Computed values

## omega-Zr (P6/mmm), (10-11) surface, ending in Zr over Zr and Zr
DFT-r2SCAN results
WF: 3.78 eV
lab value: Zr (P63/mmc): work function = 4.05 eV (thermionic)

## Ca3Zn8 (Immm), (001) surface, ending in Ca over Zn
DFT-r2SCAN results
WF: 2.82 eV

## Y6Co2Zn (Immm), (101) surface, ending in half a plane of Zn over YCo
DFT-r2SCAN results
WF: 3.40 eV

## rhombohedral LaMg2Al9 (R-3m), (01-12) facet, 3 Al termination above Mg
DFT-r2SCAN results
WF: 3.96 eV

## tetragonal TbRhIn5 (P4/mmm), (100) facet, half a layer of In termination above TbRhIn2
DFT-r2SCAN results
WF: 4.26 eV

## hexagonal ZrRhSn (P-62c), (0001) facet, Zr3Rh termination above Rh
DFT-r2SCAN results
WF: 3.60 eV

## rhombohedral CuGePSe (R3m), (10-11) facet, half a layer of Cu termination above P
DFT-r2SCAN results
WF: 5.73 eV

## linnaeite (Co3S4), (100) facet, Co termination above 2 S
DFT-r2SCAN results
WF: 5.28 eV

## NdAu3Al7 (R-3c), (10-11) surface, ending in Al over AuAl and Al
DFT-r2SCAN results
WF: 4.29 eV

## Y8SiTe4Se3 (R-3m), (10-11) surface, ending in half a plane of Y over Te2Se2, 2 Y and 2 Y
r2SCAN+rVV10 results
WF: 2.66 eV

## Y10RhAl3 (P63/mmc), (10-11) surface, ending in 2 Y over 2 Y and 3 Y
DFT-r2SCAN results
WF: 2.89 eV

## tetragonal BaSc2Bi2S (P4/mmm), (101) facet, ScS termination above Bi
r2SCAN+rVV10 results
WF: 3.50 eV

## tetragonal AgCuZnSnTe4 (I-4), (001) facet, half a layer of Te termination above ZnSn
r2SCAN+rVV10 results
WF: 4.80 eV

## hexagonal Ru2B3 (P63/mmc), (0001) facet, Ru termination above B and B
DFT-r2SCAN results
WF: 4.03 eV

## Zr2VMo3 (R-3m), (0001) surface, ending in Zr over V
DFT-r2SCAN results
WF: 3.37 eV

## monoclinic Mn2Fe (C2/c), (20-1) facet, Mn termination above Fe, Mn and Mn
DFT-r2SCAN results
WF: 3.83 eV

## tetragonal SrHfPt (P4/nmm), (103) facet, Sr termination above HfPt
DFT-r2SCAN results
WF: 2.82 eV

## Cu3Au-type ZrIr3, (100) facet, 2 Ir termination above ZrIr
DFT-r2SCAN results
WF: 5.04 eV

## hexagonal YbCuSi (P63/mmc), (10-10) facet, half a layer of CuSi termination above half a layer of CuSi and 2 Yb
DFT-r2SCAN results
WF: 4.03 eV

## Ti5Al2C3 MAX phase, (01-12) facet, Al termination above C
DFT-r2SCAN results
WF: 4.26 eV

## D03 LaMg3, (110) facet, LaMg3 termination above LaMg3
DFT-r2SCAN results
WF: 3.58 eV

## tetragonal MgHfRhIn (P4mm), (100) facet, RhIn termination above MgHf
DFT-r2SCAN results
WF: 4.13 eV

## tetragonal La4SnBi2 (I-42d), (110) facet, Sn termination above La
r2SCAN+rVV10 results
WF: 3.69 eV

## orthorhombic Fe2CoAl (Immm), (001) facet, Fe termination above Fe
DFT-r2SCAN results
WF: 4.72 eV